DFT results

Task: estimate the PBEsol+U result for Cu2O3Sr [#65].
Answer: εs 13.5

Q: What does r2SCAN and HSE06 give for KMnO8Se2 [#2]?
A: The εs is 7.4.

Q: What does r2SCAN give for SNAS (Al3NbO14Si2Sr3)?
A: The εs is 11.3.

Q: What does r2SCAN give for La3O8PbV [#63]?
A: The εs is 18.2.

Task: estimate the r2SCAN and r2SCAN+rVV10 result for BiNO4 [#39].
Answer: εs 18.3

Task: estimate the r2SCAN result for Na2OS2Ti [#14].
Answer: εs 7.8

Task: estimate the r2SCAN and r2SCAN+rVV10 result for β-PbO [Pbcm].
Answer: εs 75.1
When PbO (Pbcm) is measured, the static permittivity is 25.9 (β-PbO massicot, orthorhombic).

Q: What does r2SCAN and r2SCAN+rVV10 give for CdSe2Zn [#8]?
A: The εs is 9.7.

Q: What does r2SCAN and HSE06 give for Ca3LiO6Ru [#167]?
A: The εs is 16.3.

Q: What does r2SCAN and HSE06 give for KMnP [#129]?
A: The εs is 9.6.

Task: estimate the r2SCAN and r2SCAN+rVV10 result for Ge3Te2Se [P3m1].
Answer: εs 87.5

Task: estimate the r2SCAN result for Ir2Se3 [#167].
Answer: εs 20.7